Simulation summary

When Ce3 P4 Rh4 Y1 in C2 is calculated with PET-OMat-S (machine-learned potential), the excess enthalpy over a mechanical mixture of I41md YRhP and I41md CeRhP is 2.243 meV/atom.